DFT results

a free-standing (101) film of 6 cation layers cut from tetragonal (P42/nmc) Hf0.5Zr0.5O2, indexed on a 3.6 × 3.6 × 5.2 Å cell, Hf and Zr in alternate planes, bare, doped with 1 La for Hf and 1 F for O per 45 Å² cell, dopants in the second cation layer; PBEsol on r2SCAN+rVV10 geometries (remark: not checked against measurements; includes a move of the F to the surface); solution energy (taking up hexagonal La2O3 and HF and giving off monoclinic HfO2 and H2O) -1.092 eV per La; change on doping in the vacuum-level step (face near the dopants minus far face) -0.15 eV